Calculated properties

We ran HISS on GdPd2Si (Pnma) and found that its magnetic moment is 1.8 μ_B/atom.

We ran r2SCAN on cadmium substituting for aluminum (next to 6 Al, 4 Co and 4 Cu) in RuCoCu₂Al₄ (P4mm) (1 in 16) and found that its density of states N(E) averaged over approximately EF ± 0.4 eV is 0.306 states/eV per atom, its degree of spin polarisation around EF is -4.14 %, its total spin moment per cell is 1.735 Bohr magnetons and its largest local spin magnetic moment μ_spin is 0.670 Bohr magnetons.

We ran r2SCAN on the (100) surface of MnFeCoNi (I-4m2) (6.9 Å film) (remark: doubtful) and found that its work function φ is 4.6 eV.

We ran PBEsol on the (100) surface of CoPt2Ni (I4/mmm) (9.4 Å film) and found that its γ_surf is 2.5 J/m².

We ran r2SCAN on Ti₃CoAl₈ (P2/m) and found that its a is 5.539 Å, its b-axis lattice constant is 3.904 Å and its unit-cell edge length c is 8.656 Å.

We ran PET-OMat-S (machine-learned potential) on a neutral nickel interstitial in Y₂Ni₂Te (P-6m2) (35-atom cell, from the pure elements) and found that its E_f is 0.5 eV.

We ran HSEsol on a thin (100)-oriented layer of BiAlO₃ (about 8 Å thick (on the ordered crystal's own axes), with La for the outermost Bi) and found that its CBM depth below vacuum is 2.5 eV.

We ran PBEsol on Cd substituting for Mg (next to 3 Ag, 4 Au, 6 Mg and 1 Rh) in Mg4RhAu2Ag (R-3m) (1 in 16) and found that its density of states N(E) averaged over approximately EF ± 0.4 eV is 0.326 states/eV per atom.

We ran PBEsol on Ni₈Te (I4/mmm) and found that its magnetic moment is 0.2 μ_B/atom.

We ran PBEsol+SOC on the (100) surface of CeSbTe (P4/nmm) (8.6 Å film) and found that its work function φ is 4.0 eV.

When a (001)-oriented surface of W₂Mo (Cmcm) (6.7 Å film) is calculated with PET-OMat-S (machine-learned potential), the γ_surf is 3.1 J/m².

When a neutral missing aluminum atom (next to 4 Rh and 4 Ru) in Ru₂RhAl₃ (P4/mmm) (24-atom cell) is calculated with PBEsol, the density of states N(E) averaged over approximately EF ± 0.4 eV is 0.732 states/eV per atom.